Simulation summary

formula & space group & functional & frequency of ¹²¹Sb's highest NQR line [MHz] \\
\hline
antimony oxybromide & Pnma & r²SCAN+D4 & 127.2 \\